Simulation summary

| crystal | system | method | remark | Rice-Wang change in work of separation per solute atom, solute at its most stable site on either fracture surface (negative if embrittling) [eV] |
|---|---|---|---|---|
| F-doped Σ5 (310)[001] symmetric tilt grain boundary of bcc W | Γ = 1/0.79 atoms/nm² | RPBE | only its sign in r2SCAN was checked against measurements | -4.47 |
| Ru impurity at the Σ5 (310)[001] symmetric tilt grain boundary in face-centered cubic Cu | Γ = 1/0.81 atoms/nm² | DFT (PBEsol) | only its sign in r2SCAN was checked against measurements | 0.18 |